Computed values

With r²SCAN, we obtain for TaCuLi2S4 in P-42m a calculated Kane energy parameter of the lowest vertical band-to-band transition of 0.46 eV.
With r²SCAN, we obtain for germanium disulfide in P42/nmc (gap: HSE06, wavelength: 589, thickness: 500) a calculated Kane energy parameter of the lowest vertical band-to-band transition of 1.28 eV.
With r²SCAN, we obtain for potassium tetrachloroiodate in P4/mcc a calculated Kane energy parameter of the lowest vertical band-to-band transition of 0.00 eV.
With r²SCAN, we obtain for Ba2ZnBr6 in Fm-3m a calculated Kane energy parameter of the lowest vertical band-to-band transition of 0.00 eV.
Calculations on Ca2BeN2 in I4/mmm with r²SCAN yield a calculated Kane energy parameter of the lowest vertical band-to-band transition of 0.00 eV.
Calculations on ordered In0.5Ga0.5Se in P63mc with r2SCAN+rVV10 yield a calculated Kane energy parameter of the lowest vertical band-to-band transition of 2.48 eV.
With r2SCAN+rVV10, we obtain for Ruddlesden-Popper barium orthostannate in I4/mmm a calculated Kane energy parameter of the lowest vertical band-to-band transition of 2.35 eV.
With r2SCAN+rVV10, we obtain for indium(I) iodide in Pm-3m a calculated Kane energy parameter of the lowest vertical band-to-band transition of 2.83 eV.